Computed values

GaAl₃N₃As (P3m1)
functional: GGA-PBEsol
volume: 13.1 Å³/atom